formula, symmetry, theory, formation energy [eV/atom]
NbSiAs, "P4/nmm, No. 129", PBE, -0.60
Li2CuN, "P6/mmm, No. 191", HSE06, -0.29